Q: What does DFT-r2SCAN give for Ga2ZnSc3 (P-3m1)?
A: The net moment is 0.00 μB/atom.

Task: estimate the DFT-r2SCAN result for GaAg3Y2 (Pmm2).
Answer: interband ε2 (3 eV) 7.1 and interband ε2 (5 eV) 5.8

Q: What does DFT-r2SCAN give for LaMgSi (C2/m)?
A: The quadrupole coupling size (Mg) is 2.09 MHz, the highest NQR line (Mg) is 0.588 MHz, the field gradient Vzz (Si) is 4.65 ×10²¹ V/m² and the field gradient's asymmetry (Si) is 0.09.

Q: What does DFT-r2SCAN give for Zn5Ag4 (I4/mmm)?
A: The mean Bader charge (Ag) is -0.22 e and the mean Bader charge (Zn) is 0.18 e.

Q: What does DFT-HSE06 give for Zr2N (P-3m1)?
A: The calculated band gap is 0.00 eV.

Q: What does DFT-r2SCAN give for Sc3NiAl2 (P4/mmm)?
A: The permittivity at 633 nm (ε1) is 2.4 and the permittivity at 633 nm (ε2) is 20.

Q: What does DFT-r2SCAN give for Al3Pd2IrY3 (P-62m)?
A: The shear modulus is 35.3 GPa, the Young's modulus is 95.4 GPa, the Poisson ratio is 0.35, the density is 7.06 g/cm³, the hydrostatic bulk modulus is 105 GPa and the universal anisotropy index is 0.20.

Task: estimate the DFT-r2SCAN result for AuRh3B (R-3m).
Answer: absorption of a small sphere in water (400 to 700 nm) 18 μm²/μm³ and absorption of a small sphere in water (700 to 1350 nm) 3.2 μm²/μm³

Task: estimate the DFT-r2SCAN result for K2GeTeO6 (R3).
Answer: distance to the next valence band 0.02 eV

Q: What does DFT-r2SCAN give for Bi2PtPd4 (C2/m)?
A: The states at Fermi level with spin-orbit coupling is 0.41 per eV per atom.

Q: What does r2SCAN+U give for Ba2MnSi2O7 (C2/c)?
A: The elastic constant (C11) is 140 GPa, the elastic constant (C12) is 49.7 GPa, the elastic constant (C13) is 66.1 GPa, the elastic constant (C22) is 120 GPa, the elastic constant (C23) is 50.4 GPa and the elastic constant (C33) is 129 GPa.

Q: What does DFT-r2SCAN give for Al3Mg9Ba2 (C2/c)?
A: The electrons outside the atoms per formula unit is 0.72.

Q: What does DFT-r2SCAN give for AlInAg2Pd2Ti2 (P-4m2)?
A: The net moment is 0.00 μB/atom.

Q: What does r2SCAN+rVV10 give for rhombohedral silver antimony telluride?
A: The states at Fermi level with spin-orbit coupling is 0.25 per eV per atom.

Q: What does r2SCAN+U give for Cr2CdNdO8 (I-4m2)?
A: The electron density of states mass is 1.7 m_e, the effective density of conduction states at 300 K is 5.6e+19 per cm³, the distance to the next conduction band of its spin is 0.28 eV, the hole mass is 23 m_e, the hole density of states mass is 15 m_e and the effective density of valence states at 300 K is 1.5e+21 per cm³.

Task: estimate the DFT-r2SCAN result for Mg6YBa (P-6m2).
Answer: width of hyperbolic range 0.00 eV and mean interband ε2 from 800 to 2500 nm 46

Task: estimate the DFT-r2SCAN result for Ca5P8 (C2/m).
Answer: elastic constant (C46) 11.2 GPa

Task: estimate the DFT-r2SCAN result for PtNi6Sb (Fm-3m).
Answer: interband ε2 (0.5 eV) 110, interband ε2 (0.75 eV) 63, interband ε2 (1 eV) 60, interband ε2 (1.25 eV) 56, interband ε2 (1.5 eV) 36 and interband ε2 (2 eV) 18

Task: estimate the DFT-r2SCAN result for AcAlV2O8 (P-3m1).
Answer: distance to the next valence band 0.35 eV

Q: What does DFT-r2SCAN give for Rh8Ru (I4/mmm)?
A: The electrons per atom (filled shells, Ru 4d) is 7.1, the band centre from the Fermi level (filled shells, Ru 4d) is -3.31 eV, the electrons per atom (filled shells, Rh 4d) is 8.1 and the band centre from the Fermi level (filled shells, Rh 4d) is -3.17 eV.

Q: What does r2SCAN+U give for MgTiF5 (C2/c)?
A: The largest spin moment within a sphere is 0.69 μB, the mean spin splitting in the top 1 eV of filled states is 0.008 eV, the mean spin splitting in the bottom 1 eV of empty states is 0.016 eV and the best other order less best altermagnet is 0.0 meV per magnetic atom.

Q: What does GW (G₀W₀@r2SCAN) give for alpha-gallium germanium telluride?
A: The calculated least direct gap is 1.11 eV, the quasiparticle weight at valence top is 0.77, the quasiparticle weight at conduction bottom is 0.77, the calculated band gap with spin-orbit coupling is 1.04 eV and the calculated least direct gap with spin-orbit coupling is 1.04 eV.

Task: estimate the DFT-r2SCAN result for Pt3MnLa2Si4 (P-4m2).
Answer: bulk modulus 133 GPa

Task: estimate the r2SCAN+rVV10 result for AlBa2SiP (P21/m).
Answer: hole mass (along b) 0.13 m_e, hole mass (at 5° from c) 0.77 m_e and hole mass (at 5° from the normal to the bc plane) 7.9 m_e

Task: estimate the r2SCAN shifted to the HSE06 gap result for Al2AgOCl5 (Pbca).
Answer: refractive index at 589 nm (along a) 1.65, refractive index at 589 nm (along b) 1.67 and refractive index at 589 nm (along c) 1.66

Task: estimate the DFT-r2SCAN result for CeGd4N5 (I4/m).
Answer: volume 15.5 Å³/atom

Task: estimate the DFT-r2SCAN result for AuPd2Ca3 (P4/mmm).
Answer: mean Bader basin volume (Ca) 13.6 Å³, mean Bader basin volume (Pd) 30.0 Å³ and mean Bader basin volume (Au) 32.3 Å³

Q: What does DFT-r2SCAN give for Al2InRh3 (P4/mmm)?
A: The shear modulus is 94.6 GPa, the Young's modulus is 244 GPa, the Poisson ratio is 0.29, the density is 9.23 g/cm³, the hydrostatic bulk modulus is 195 GPa and the universal anisotropy index is 0.20.

Q: What does r2SCAN shifted to the HSE06 gap give for Mo4LuNa5O16 (I41/a)?
A: The onset of direct absorption at 1 per μm is 5.39 eV, the calculated onset above band gap is 0.10 eV, the onset of direct absorption at 10 per μm is 5.53 eV, the direct absorption at 589 nm is 0.00 per μm and the efficiency of an ideal solar cell 0.5 μm thick by direct absorption is 0.0 %.

Q: What does DFT-r2SCAN give for Zr2P (Pnma)?
A: The states at the Fermi level is 0.77 per eV per atom.

Task: estimate the DFT-r2SCAN result for RhVGe (Pnma).
Answer: energy of formation -0.53 eV/atom

Task: estimate the r2SCAN+rVV10 shifted to the HSE06 gap result for PaSnCl6 (R-3).
Answer: onset of direct absorption at 1 per μm 4.35 eV, calculated onset above band gap 1.25 eV, onset of direct absorption at 10 per μm 5.15 eV, direct absorption at 589 nm 0.00 per μm and efficiency of an ideal solar cell 0.5 μm thick by direct absorption 0.6 %